CsKNO8I in I-4m2 by MACE-MPA-0 (machine-learned potential) => highest zone-center phonon frequency of the computed cell 806.1 cm⁻¹
In4SbAs3 in P-43m by r²SCAN+D4 (remark: doubtful) => highest zone-center phonon frequency of the computed cell 205.5 cm⁻¹
Sc2O2Se in I4/mmm by PBEsol => highest zone-center phonon frequency of the computed cell 678.9 cm⁻¹
face-centered cubic Au by PBEsol => highest zone-center phonon frequency of the computed cell 149.1 cm⁻¹, ν_VRH 0.434, polycrystalline P-wave velocity 3.283 km s⁻¹, vt (polycrystal) 1.119 km s⁻¹, Debye temperature from elastic wave velocities 147.3 K; vs experiment: Poisson's ratio 0.412 (treated as isotropic solid), longitudinal speed of sound 3240 m/s, or 3.24 km/s (293 K, hard drawn), transverse speed of sound 1200 m/s (293 K, hard drawn), Debye temperature 178 K (fcc, 298 K, calorimetric)
HfZrVTiO8 in Cmm2 by PET-OMat-S (machine-learned potential) => highest zone-center phonon frequency of the computed cell 767.4 cm⁻¹, energy of mixing ΔE_mix (reference states: HfZr2TiO8 and HfV2TiO8, both in space group Cmm2) 19.20 meV/atom
wurtzite SnC in P6_3mc by PBEsol => highest zone-center phonon frequency of the computed cell 639.7 cm⁻¹
ordered In0.75Ga0.25Sb in P-43m by rev-vdW-DF2 => highest zone-center phonon frequency of the computed cell 168.8 cm⁻¹, energy of mixing ΔE_mix (reference states: InSb and GaSb, both in space group F-43m) 9.86 meV/atom
PbGe3S4, sheet by SevenNet-l3i5 (machine-learned potential) => highest zone-center phonon frequency of the computed cell 317.1 cm⁻¹
ordered Al0.5Ga0.5P0.5As0.5 in R3m by LDA => highest zone-center phonon frequency of the computed cell 451.3 cm⁻¹
AgW3 in Fm-3m by EAM (force field) => highest zone-center phonon frequency of the computed cell 193.9 cm⁻¹
ordered Sc0.5In0.5N in P4/mmm by PBE => highest zone-center phonon frequency of the computed cell 493.9 cm⁻¹, energy of mixing ΔE_mix (reference states: ScN and InN, both in space group Fm-3m) 72.99 meV/atom
CaAlBSnO6 in R3 by SevenNet-0 (machine-learned potential) => highest zone-center phonon frequency of the computed cell 1068 cm⁻¹
ordered Ga0.5Al0.5Sb0.25As0.75 in R3m by PBE => highest zone-center phonon frequency of the computed cell 352.4 cm⁻¹
ordered Sn0.1875Si0.125Ge0.6875 in Pm by GFN1-xTB (tight binding) => highest zone-center phonon frequency of the computed cell 363.3 cm⁻¹, energy of mixing ΔE_mix (reference states: Sn5Ge11 and Si5Ge11, both in space group Pm) 7.767 meV/atom
ordered PtGe0.25Si0.75 in Pm by PET-OMat-S (machine-learned potential) => highest zone-center phonon frequency of the computed cell 392.1 cm⁻¹
ZrSiO4 in P2 by r²SCAN => highest zone-center phonon frequency of the computed cell 1088 cm⁻¹
Pb3SnTeS3 in P4/mmm by MACE-MPA-0 (machine-learned potential) => highest zone-center phonon frequency of the computed cell 208.2 cm⁻¹
Sc2InGaAl2N6 in Amm2 by PET-MAD-S 1.6 (machine-learned potential) => highest zone-center phonon frequency of the computed cell 739.9 cm⁻¹
ZnGeHfSnO6 in R3 by MACE-MPA-0 (machine-learned potential) => highest zone-center phonon frequency of the computed cell 721.5 cm⁻¹
SnPb3S4 in Pm-3m by r²SCAN => highest zone-center phonon frequency of the computed cell 112.8 cm⁻¹
ZnI2 in P-3m1 by rev-vdW-DF2 => highest zone-center phonon frequency of the computed cell 159.6 cm⁻¹
TaNbW2S7O in Cm by PET-MAD-S 1.6 (machine-learned potential) => highest zone-center phonon frequency of the computed cell 587.2 cm⁻¹
ordered LaIn0.5Ga5.5 in Cm by PET-OMat-S (machine-learned potential) => highest zone-center phonon frequency of the computed cell 228.3 cm⁻¹
TaAl4 in C2/m by PET-OMAD-S (machine-learned potential) => highest zone-center phonon frequency of the computed cell 355.2 cm⁻¹
Cd3HgTe4 in P-43m by Stillinger-Weber (force field) => highest zone-center phonon frequency of the computed cell 198.9 cm⁻¹, energy of mixing ΔE_mix (reference states: CdTe and HgTe, both in space group F-43m) 0.017 meV/atom
GeC2N4 in Pn-3m by PBE => highest zone-center phonon frequency of the computed cell 2432 cm⁻¹
ordered Hf0.5Ti0.5VO4 in Cmm2 by PET-OMat-S (machine-learned potential) => highest zone-center phonon frequency of the computed cell 766.9 cm⁻¹
cubic InN by PBEsol => highest zone-center phonon frequency of the computed cell 560.6 cm⁻¹
ordered Al0.5Ga0.5N in Cm by PBE => highest zone-center phonon frequency of the computed cell 696.4 cm⁻¹, energy of mixing ΔE_mix (reference states: GaN and AlN, both in space group P63mc) 3.549 meV/atom
ordered Ba0.5Sr0.5TiO3 in I4mm by PBE => highest zone-center phonon frequency of the computed cell 767.6 cm⁻¹
Pb3Hf2TiO9 in P3m1 by PBEsol => highest zone-center phonon frequency of the computed cell 808.4 cm⁻¹, hole effective mass mh* harmonically averaged over directions 0.659 m₀
zinc-blende GeC in F-43m by WC => highest zone-center phonon frequency of the computed cell 754.2 cm⁻¹, enthalpy of mixing ΔH_mix with respect to pure Fd-3m germanium and Fd-3m carbon 374.5 meV/atom